With DFT (r2SCAN), we obtain for the F–O complex (F_O–O_i) in α-Al2O3 (remark: the host may rearrange around F_O–O_i(+1); F_O–O_i(-1) has rearranged away from the named sites) a transition level above valence band (+1/-1) of 1.77 eV.
Calculations on a neutral S vacancy in rock-salt YS (space group Fm-3m) (S-rich) with DFT (r2SCAN) yield a defect formation energy of 4.55 eV.